CsRbNaYCl6 (F-43m) | LDA | formation energy per atom -2.33 eV per atom